First-principles data

According to r2SCAN+rVV10, the planar-constrained layered hexagonal phase of AlN with 2.08% of the cations replaced by Hf and 2.08% of the anions by C (fully relaxed Al47HfCN47 supercell, one special quasi-random structure) has an average QTAIM atomic charge of Al of 2.53 e, an average QTAIM atomic charge of Hf of 2.31 e, an average QTAIM atomic charge of N of -2.51 e and an average QTAIM atomic charge of C of -2.94 e.
According to PBEsol on HSE06 geometries, Mg on Zr's site next to Nb on Zr's site in monoclinic ZrO2 in P21/c (charge -2, spin 1/2, about C1 symmetry, nucleus: O with 1 Zr at 1.98 Å, 1 Nb at 1.99 Å and 1 Mg at 2.16 Å, 1.99 Å from the atom with the most spin) (remark: the sign means little, as η is near 1) has a ¹⁷O quadrupole coupling constant of -1.35 MHz.
According to HSE06, polar orthorhombic (Pca21) Hf0.5Zr0.5O2 with C on 1.56% of the anion sites and compensating vacancies on 1.56% of the O sites (stress-free, one quasi-random Hf16Zr16CO62 cell, single domain, axis 1 the long one and 3 along the polarization as counted from fluorite) (remark: not checked against measurements) has a stiffness tensor element c44 of 86 GPa, a stiffness tensor element c55 of 76 GPa and a stiffness tensor element c66 of 112 GPa.
At the r2SCAN+rVV10 level, the reaction Ga(C2H5)3(g) → Ga(C2H5)2* + C2H5* (dissociative adsorption) at neighbouring atoms of two dimers in one row (bare Si and bare Si) on otherwise H-saturated Si(001)(2×1) (slab model with a 2.36 nm² lateral cell) (remark: not checked against measurements) shows an adsorption energy before reaction (negative if bound) of -1.09 eV and an E(product) − E(separated reactants) of -3.22 eV.
At the HSE06 on r2SCAN geometries level, c-ZnS:Al (F-43m) with Al_Zn on 6.25% of Zn sites, 1.6×10²¹ cm⁻³ (neutral dopants on a regular lattice, r2SCAN cell of the dopant-free crystal, SOC off) (remark: this method missed its lab check; the Fermi level is uncertain; the sampled k-points may miss some valleys) shows a Fermi level position with respect to the valence band edge (EF − Ev) of 4.488 eV and an increase in the optical absorption threshold energy of 1.281 eV.
According to r2SCAN+rVV10, the reaction As-Se + H2 → As-H + H-Se of one molecule with one As-Se bond in a-As2Se3 (a single 2.52 Å bond, picked for its low product energy, between the attacked As (bound to 3 Se) and the leaving Se (bound to 2 As, bond angle 87°)) (remark: not checked against measurements; a learned potential made the glass) has a ΔE(free molecule + empty glass → pre-reaction complex) of 0.03 eV.
At the HISS level, oxygen vacancy in amorphous In–Ga–O (In:Ga = 1:5) (site-averaged) (remark: a learned potential made the glass; not checked against measurements) shows a (0/+2) charge transition level below the CBM of 0.43 eV.
According to RPBE on r2SCAN geometries, In diffusion by exchange with a vacancy in Nb2N in P-31m (on the Nb sublattice, in a pair with one Nb vacancy) (remark: not checked against measurements) has a solute–vacancy binding energy (positive = attractive) of 0.35 eV.
At the r²SCAN level, cleavage through a sheet of Te on Mo sites in the (100) plane of Mo in Im-3m (1 Te per 4 primitive in-plane unit cells (planar density 2.52 × 10¹⁴ cm⁻²), electrically neutral cell, fracture plane between layers initially 1.58 Å apart) (remark: this method missed its lab check; r2SCAN probably overstates the clean faces' magnetism) shows a change in relaxed cleavage energy per tellurium atom (energy of segregation from the crystal to the cleaved surface, negative means embrittlement) of -3.62 eV and a relative change in relaxed work of separation with respect to the pure crystal of -21.5 %.
According to r2SCAN + one-dimensional multiphonon theory with HSE06 coupling, the Co_Ti defect in anatase TiO2 in I4_1/amd (net spin moment: 3 μB for charge 0, 4 μB for charge -1, metastable defect configuration for charge 0) (remark: the same atoms are lower as another defect; a lower electronic state was found; the carrier changes its orbital on the way; other routes probably dominate; depends on where the coupling is taken; such values missed their lab check badly, and real capture can be far faster) has a σn (direct multiphonon, 300 K, q = 0) of 3.9e-18 cm².
At the HSE06 + transition-state theory with a kT/h prefactor level, O vacancy near the amorphous Al2O3/amorphous SiO2 interface (0.5 Å into the amorphous SiO2 from interface 1, total charge +2, reaction: H in the O vacancy + H on a nearby anion → the vacancy + H2) (remark: one path at one site in one model; an end point may not be fully relaxed; the products have a lower arrangement; not checked against measurements) shows a log10 of the ZPE-corrected reverse rate constant in s⁻¹ at 125 °C of 8.8 and a log10 of the ZPE-corrected reverse rate constant in s⁻¹ at 400 °C of 10.7.
According to r2SCAN-D4/SMD//B3LYP-D4, the aqueous cleavage of the Ge-O bond of GeH(SiH3)2-OH (a cluster model of SiGe) by HCl (3 further explicit waters, etchant at 1 mol/L, its parts already together, associative path) (remark: this method missed its lab check) has a G(reactant complex) − G(separated reactants) at 25 °C of 11.8 kJ mol⁻¹, a G_rel of the 1st TS (Ge–Cl formation with 2-fold H transfer, 25 °C, separated reactants as reference) of 17.6 kJ mol⁻¹, a ΔG(separated reactants → intermediate adduct) at 25 °C of -4.1 kJ mol⁻¹ and a Gibbs free energy of the product complex relative to the separated reactants at 25 °C of -4.6 kJ mol⁻¹.
At the harmonic transition-state theory on RPBE//rev-vdW-DF2 level, SiBr4(ads) → SiBr3(ads) + Br(ads) on Mo3Si(110) (Si termination, Si precoverage 11.8 nm⁻²) (slab area 1.35 × 10⁻¹⁴ cm² per cell) (remark: the saddle is mainly another motion than the bond's breaking; the reactant is unbound in this method, so this means little) shows a log10 of the forward rate constant in s⁻¹ at 200 °C of 7.6, a log10 of the forward rate constant in s⁻¹ at 300 °C of 8.5 and a log10 of the forward rate constant in s⁻¹ at 400 °C of 9.1.
According to r²SCAN, a nearest-neighbor V_Sc–H_i pair in cubic Sc2O3 in Ia-3 (net charge 0, at the Sc lattice position having 6 O atoms 2.08 to 2.16 Å away) has a Q_Sc (Bader, single atom at r = 3.4 Å from the defect centre) of 2.08 e, an average partial charge from Bader analysis of 2 scandium atoms 3.5 Å away from the defect center of 2.07 e, an average partial charge from Bader analysis of 2 oxygen atoms 3.7 Å away from the defect center of -1.38 e, a Q_Sc (Bader, single atom at r = 3.7 Å from the defect centre) of 2.02 e and a Q_O (Bader, single atom at r = 4.8 Å from the defect centre) of -0.79 e.
At the RPBE on rescaled r2SCAN geometries level, a free-standing 1.7 nm diameter [100] nanowire of TaP in I4_1md (Ta24P24 per period, 48 atoms in total) shows a density of states at the Fermi level of 0.486 states/(eV atom).
According to r²SCAN, Al in place of Co at the CoSi(001) (B20) / TiN(111) (N-terminated) coincidence interface (most compressed Co site substituted (one solute per 1.15 nm²), 6:15 commensurate cells, misorientation 0°, TiN strains 1.5% and -2.4%) (remark: not checked against measurements; an idealized interface, with no sites tried inside the TiN; r2SCAN probably overstates its magnetism; may not be fully relaxed; the host has moments that may be an artifact; the interface was relaxed in a higher electronic state; the solute relaxes over 1 Å off that site) has a segregation energy relative to a substitutional site in bulk CoSi (negative = favorable segregation) of -2.12 eV.